Crystal; Symmetry; Functional; Remark; Energy of mixing from SrSbO3 and SrAsO3 in the C2/m structure [meV/atom]
Sr2SbAsO6; C2/m; HSE06; doubtful: the cell and its end members may not have kept one structure; -5.753